DFT results

* ZnPtSr2 [Amm2]: HSE06 density of states within about 0.2 eV of the Fermi level 0.429 states/eV per atom, mean Fermi velocity 6.263 10⁵ m/s
* Al3AuRh2Zr3(10-10) surface [P-62m], t_film = 18.8 Å: r2SCAN density of states within about 0.2 eV of the Fermi level 0.499 states/eV per atom
* ordered IrIn0.5Ga0.5(110) surface [P4/mmm], t_film = 10.5 Å: r²SCAN+SOC density of states within about 0.2 eV of the Fermi level 0.531 states/eV per atom
* Ta3Pt4 [I4/mmm]: HSE06 density of states within about 0.2 eV of the Fermi level 0.341 states/eV per atom
* Ag3Zr2(110) surface [I4/mmm], t_film = 9.5 Å: HSE03 density of states within about 0.2 eV of the Fermi level 0.639 states/eV per atom
* Ni2CuIn2 [P-3m1]: PBEsol density of states within about 0.2 eV of the Fermi level 0.580 states/eV per atom
* Bi2PdCa6(10-10) surface [P-62m], t_film = 14.5 Å: BEEF-vdW density of states within about 0.2 eV of the Fermi level 0.595 states/eV per atom
* Al3Mn4, slab model of the (001) surface, ≈10-Å-thick layer, film plane {100} in the underlying cubic frame, outermost Al exchanged for Cd: LDA density of states within about 0.2 eV of the Fermi level 0.824 states/eV per atom, spin polarisation near the Fermi level 6.80 %, largest spin moment on one atom 0.258 μB
* Sc5AsSe5 [C2/m], (100) surface, 17.1 Å film: HSE12s density of states within about 0.2 eV of the Fermi level 0.349 states/eV per atom
* Sn2Ni4Sr, slab model of the (101) surface, thickness ≈ 8 Å, Pt substituted for the outermost Ni: r2SCAN density of states within about 0.2 eV of the Fermi level 0.667 states/eV per atom
* LaGa2Al4 [Cmmm], (100) surface, 4.2 Å film: r²SCAN+SOC (remark: doubtful) density of states within about 0.2 eV of the Fermi level 0.395 states/eV per atom
* Pd2Pt4V(001) surface [C2/m], t_film = 12.2 Å: r2SCAN density of states within about 0.2 eV of the Fermi level 1.155 states/eV per atom